NH2/NH-terminated β-Si3N4(0001) (6.0 and 6.0 nm⁻², respectively), reaction N-H* + Sn(iPr)(NMe2)3 → N-Sn(iPr)(NMe2)2* + HNMe2 (first ligand exchange), 1.50 nm² cell by r2SCAN+rVV10 (remark: this method missed its lab check on barriers) -> activation energy Ea measured from the adsorbed state 1.07 eV, barrier height measured from the separated reactants 0.13 eV, reverse barrier from the adsorbed products 0.33 eV
F atom migration along the coincidence-matched Ir(111)/TiN(111) heterointerface with N-terminated TiN, matched at 16:13 surface cells, rotated by 13.9°, TiN strained by 0.8% and 0.8% by r2SCAN (remark: this method missed its lab check; an idealized interface) -> E_segr vs the solute in its ground-state site in bulk Ir (<0 = bound) -3.37 eV
the reaction CH3OH* → CH3O* + H* on Ru(0001) precovered with 5.9 Cl per nm², 1.02 nm² cell by optB88-vdW//rev-vdW-DF2 (remark: the same calculation in rev-vdW-DF2 missed its lab check on clean surfaces' barriers; any barrier to entering the layer is left out) -> ETS relative to the gas-phase reactant 0.03 eV
amorphous phase of In-Ga-Zn-O with 4:1:1 cation stoichiometry, In atom (bonded to 6 O; 3.66 Å from the defect) at an O vacancy holding one H (charge -1; as H on metal; the missing O was bonded to 4 In; nearest metals In at 1.6 Å, In at 2.0 Å, In at 2.3 Å, In at 2.7 Å and In at 3.8 Å) by r2SCAN (remark: such values missed their lab check, which had only other elements; a learned potential made the glass; it may ionize in a larger cell; metals trap two of the electrons, and in HSE06 such forms are almost never as stable as charge +1) -> ¹¹⁵In quadrupole coupling C_Q (eQV_zz/h) 146 MHz, quadrupolar asymmetry 0.57
clean Ge(001)-2×1, reaction GeH4(g) → GeH3* + H* (dissociative adsorption; GeH3 goes to the B atom and H to the Ge atom) at the two atoms of one dimer (bare Ge and bare B), 2.56 nm² cell by r2SCAN+rVV10 (remark: the saddle may be that of another motion) -> TS distance between the Ge and B atoms that become bonded 3.28 Å, TS distance between the H and Ge atoms that become bonded 3.09 Å, d(Ge–H) at the TS (bond cleaved) 1.55 Å, minimum possible magnitude of the imaginary frequency at the saddle point 148 cm⁻¹
amorphous ternary oxide containing indium and gallium in a mole ratio of 1 to 5, H atom (neighbours Ga at 1.58 Å (which has 4 O), Ga at 1.74 Å (4 O); nearest O at 2.38 and 2.39 Å) at an O vacancy holding one H (charge -1; as H on metal; the missing O was bonded to 3 Ga; nearest metals Ga at 1.6 Å, Ga at 1.8 Å, Ga at 2.5 Å, Ga at 3.4 Å and Ga at 3.6 Å) by HSE06 on r2SCAN geometries (remark: such values missed their lab check, which had only other elements; a learned potential made the glass; metals trap two of the electrons, and in HSE06 such forms are almost never as stable as charge +1) -> ²H NMR quadrupolar coupling parameter C_Q 0.116 MHz, quadrupolar asymmetry 0.04
amorphous phase of In-Ga-Zn-O with 5:1:6 cation stoichiometry, O atom (bonded to 3 In; 2.58 Å from the defect) at interstitial H (charge +1; as a hydroxyl; nearest metals Zn at 2.4 Å, Ga at 2.5 Å, In at 2.7 Å, In at 2.7 Å and In at 3.0 Å) by HSE06 on r2SCAN geometries (remark: such values missed their lab check; a learned potential made the glass; includes a lasting rearrangement of the glass) -> ¹⁷O quadrupole coupling C_Q (eQV_zz/h) 4.65 MHz
TiN(111)/orthorhombic Hf0.5Zr0.5O2/TiN(111) stack with 5.6 additional O atoms per nm², O atom (bonded to 2 Hf at 2.11 to 2.33 Å, 1 Zr at 2.21 Å and 1 La at 2.36 Å; bonded to the added La; 4.1 Å into the orthorhombic Hf0.5Zr0.5O2 from the electrode's outer plane that the polarization points away from) at La on Zr's site (2.9 Å into the orthorhombic Hf0.5Zr0.5O2 from the electrode's outer plane that the polarization points away from) in a stack by PBEsol ΔSCF on r2SCAN geometries (remark: atoms' shifts narrowly missed their lab check; one small model of the interface; the oxide has a head-to-head domain wall; the oxide's binding energies are probably too high) -> O 1s BE (vs. EF, calibrated to one measured line) 531.34 eV
alpha-Al2O3 [R-3c], Hf on Al's site next to N on O's site, charge -1, spin 1/2, about C1 symmetry, nucleus: O with 3 Al at 1.79 to 1.99 Å and 1 Hf at 2.08 Å, 2.08 Å from the atom with the most spin by PBEsol on HSE06 geometries (remark: the sign means little, as η is near 1) -> nuclear quadrupole coupling constant of ¹⁷O -2.21 MHz
monoclinic gallium sesquioxide, defect pair of a hafnium substitutional on gallium and the oxygen vacancy, on the Ga site with 6 O neighbours at a mean 2.00 Å and the O site with 3 Ga neighbours at a mean 1.87 Å, net spin 1 μB at charge +2 and 0 μB at charge +1, in a metastable form at charge +2 by DD-r2SCAN (remark: one charge is never the lowest (negative U); the pair isn't bound at some charges; such values missed their lab check) -> vertical photoluminescence energy for electron capture at charge +2 1.67 eV, vertical excitation energy from the defect level to the CBM, initial charge state +1 4.64 eV
amorphous ternary oxide containing indium and zinc in a mole ratio of 1 to 5, O atom (neighbours Zn at 1.91 Å (which has 3 O), Zn at 2.07 Å (4 O), Zn at 2.14 Å (4 O), In at 2.14 Å (5 O); 2.35 Å from the defect) at an O vacancy (charge +2; the missing O was bonded to 1 In and 3 Zn; nearest metals Zn at 1.7 Å, Zn at 1.9 Å, Zn at 2.5 Å, In at 2.7 Å and Zn at 3.3 Å), 1 eV broadening, energy scale calibrated to ZnO's measured peak by r2SCAN with a full core hole (remark: not checked against measurements; a learned potential made the glass; includes a lasting rearrangement of the glass) -> maximum cross-section σ_max of the 1st of 2 O K-edge absorption peaks 1.15 Mb, absolute height of the 2nd of 2 peaks in the oxygen K-edge absorption spectrum 0.50 Mb
P substituting for Al at the coincidence interface of Al-terminated θ-CuAl2(001) with Ti(0001), one solute atom per 1.08 nm², matched at 3:15 surface cells, rotated by 15°, Ti strained by 0.1% and -3.6% by r2SCAN (remark: not checked against measurements; an idealized interface, with no sites tried inside the Ti; the partner has distorted; may depend strongly on the coverage; the host has moments that may be an artifact; the interface was relaxed in a higher electronic state; the solute relaxes over 1 Å off that site) -> E_seg,min (from a substitutional site in bulk CuAl2, negative if bound) -1.46 eV